Calculated properties

| Formula | Space group | Case | Method | Result |
|---|---|---|---|---|
| tetragonal Ga2SiS | I-42d | F incorporated on the S sublattice | HSE | trap level Et − Ev (1+/1−) 1.10 eV; trap depth Ec − Et (1+/1−) 1.01 eV |
| La(CN2)Cl | P21/m | La vacancy | r²SCAN with HSE06 band edges | trap level Et − Ev (1+/1−) 0.65 eV; trap depth Ec − Et (1+/1−) 4.01 eV; trap level Et − Ev (2−/3−) 1.76 eV; trap depth Ec − Et (2−/3−) 2.90 eV |